According to DFT (r2SCAN), LaCd3As3 (Ama2, #40) has a V/N of 26.4 Å3/atom.

At the DFT (r2SCAN) level, the (100) facet of jeppeite (K2Ti6O13) (C2/m, #12) shows a γ_surf of 0.71 J/m2.

At the r²SCAN+rVV10 level, Y3GaN2 (P63/mmc) shows a V/N of 17.9 Å3/atom.

At the G0W0 with the Wannier-Mott model (from r²SCAN) level, ZnAl4As4Se (R3m) (remark: with the binding by the Wannier-Mott model) shows a G0W0-BSE energy of the first direct exciton of 2.74 eV.

At the hybrid DFT (HSE06) level, MgGa2SiN4 (Pmn21) shows a computed min. direct gap of 4.58 eV.

According to hybrid DFT (HSE06), Ba13Nb14O42 (P-1, #2) has a net magnetic moment μ of 0.06 Bohr magnetons per atom.

According to r²SCAN, against HSE06's band edges, the point defect As(Se) in Bi4O4Se3 (Amm2, #38) has a donor transition level below the conduction band minimum of 0.80 eV, an acceptor energy level EA measured from the top of the valence band of 0.43 eV and an ionization energy of the deepest defect level, measured from the nearer band edge of 0.43 eV.

At the DFT (r2SCAN) level, TaPt2 (110) (Immm, #71) shows a γ_surf of 1.96 J/m2.

According to DFT (r2SCAN), Na3CrF6 (P2_1/c, #14) (remark: the magnetic order is undecided) has a largest atomic magnetic moment of 2.39 μ_B, a spontaneous magnetization of 0.29 T and an energetic preference for ferromagnetism over the lowest-lying alternative ordering of 0.0 meV per magnetic atom.

According to r²SCAN+rVV10, ZnIn2GeN4 (Pc, #7) has a computed energy gap of 0.81 eV.

At the DFT (r2SCAN) level, Ta2VC3 (C2/m, #12) shows a largest atomic magnetic moment of 0.83 μ_B, a spontaneous magnetization of 0.00 T, a magnitude of the spin polarization at the Fermi level of 0.00 % and an energetic preference for ferromagnetism over the lowest-lying alternative ordering of -27 meV per magnetic atom.

At the RPBE level, Chevrel-phase Mo3Te4 (10-11) shows a RPBE adsorption energy of O of 0.55 eV, a RPBE adsorption energy of C of 3.71 eV and a RPBE adsorption energy difference E_ads(C) − E_ads(O) of 3.16 eV.